{"compound": "Cl₂H₃Rb₅", "space_group": "C2/m", "method": "DFT-r2SCAN", "a [Å]": 15.49, "b [Å]": 4.381, "lattice parameter c [Å]": 11.14}
{"compound": "GaMgPt₆", "space_group": "P4/mmm", "system": "Al_Pt (next to 4 Mg and 8 Pt), 1 in 24", "method": "DFT-r2SCAN", "a [Å]": 3.939, "lattice parameter c [Å]": 7.741, "average distance from the dopant site to its 12 nearest neighbors [Å]": 2.764, "lattice volume change on a per-atom basis [%]": -0.132}
{"compound": "Hf₄Ir₃Zn", "space_group": "I4/mmm", "method": "DFT-r2SCAN", "a [Å]": 4.634, "lattice parameter c [Å]": 13.28}
{"compound": "ordered Sn₀.₁₈₇₅Ge₀.₄₃₇₅Si₀.₃₇₅", "space_group": "R3m", "method": "DFT-r2SCAN", "a [Å]": 4.071, "lattice parameter c [Å]": 79.88}
{"compound": "Ag₃Co₄Ni", "space_group": "Pmm2", "method": "DFT-r2SCAN", "a [Å]": 2.625, "b [Å]": 8.406, "lattice parameter c [Å]": 4.906}
{"compound": "ordered Sc₀.₁₂₅In₀.₃₇₅Al₀.₅N", "space_group": "P3m1", "system": "Cd_Al (site 2 of 4), 8.33% Cd", "method": "DFT-r2SCAN", "a [Å]": 3.336, "lattice parameter c [Å]": 21.65, "average distance from the dopant site to its 4 nearest neighbors [Å]": 2.282, "lattice volume change on a per-atom basis [%]": 1.778}
{"compound": "AgCu7", "space_group": "Fmmm", "system": "Au substituting for Ag, 1 in 4", "method": "DFT-r2SCAN", "a [Å]": 5.198, "b [Å]": 7.219, "lattice parameter c [Å]": 10.43, "average distance from the dopant site to its 12 nearest neighbors [Å]": 2.618, "lattice volume change on a per-atom basis [%]": 0.152}
{"compound": "AsClHg₃S₄", "space_group": "P6₃mc", "system": "I_Cl, 1 in 4", "method": "DFT-HSE06", "a [Å]": 7.491, "lattice parameter c [Å]": 10.09, "average distance from the dopant site to its 3 nearest neighbors [Å]": 3.144, "lattice volume change on a per-atom basis [%]": 2.915}
{"compound": "CsCl-type CoSi", "space_group": "Pm-3m", "system": "Au_Co, 6.25% Au", "method": "DFT-r2SCAN", "a [Å]": 2.794, "average distance from the dopant site to its 8 nearest neighbors [Å]": 2.529, "lattice volume change on a per-atom basis [%]": 3.395}
{"compound": "CTi₂", "space_group": "P-3m1", "method": "DFT-r2SCAN", "a [Å]": 3.059, "lattice parameter c [Å]": 4.915}
{"compound": "AlGaNP", "space_group": "Pmn2₁", "system": "Mn_Al, 12.5% Mn", "method": "DFT-r2SCAN", "a [Å]": 3.418, "b [Å]": 6.240, "lattice parameter c [Å]": 5.675, "d_avg (doped site to nearest atom) [Å]": 2.003, "lattice volume change on a per-atom basis [%]": -0.716}
{"compound": "HfSb", "space_group": "P2₁3", "system": "Nb_Hf, 1 in 16", "method": "DFT-r2SCAN", "a [Å]": 5.599, "average distance from the dopant site to its 13 nearest neighbors [Å]": 3.184, "lattice volume change on a per-atom basis [%]": -0.621}
{"compound": "AgPt₅", "space_group": "P4/mmm", "method": "DFT-r2SCAN", "a [Å]": 2.781, "lattice parameter c [Å]": 12.09}
{"compound": "Ni₃Ti₄", "space_group": "R-3", "system": "W_Ti (site 1 of 3), 1 in 16", "method": "DFT-r2SCAN", "a [Å]": 11.33, "lattice parameter c [Å]": 5.197, "average distance from the dopant site to its 14 nearest neighbors [Å]": 2.796, "lattice volume change on a per-atom basis [%]": 0.029}
{"compound": "Au₂GaSr", "space_group": "P6₃/mmc", "system": "Ag_Au, 1 in 16", "method": "DFT-r2SCAN", "a [Å]": 4.527, "lattice parameter c [Å]": 10.64, "average distance from the dopant site to its 10 nearest neighbors [Å]": 3.013, "lattice volume change on a per-atom basis [%]": 0.147}
{"compound": "LaMnSiN", "space_group": "P4/nmm", "system": "V substituting for Mn, 1 in 8", "method": "DFT-r2SCAN", "remark": "doubtful", "a [Å]": 3.849, "lattice parameter c [Å]": 8.730, "average distance from the dopant site to its 4 nearest neighbors [Å]": 2.486, "lattice volume change on a per-atom basis [%]": 1.455}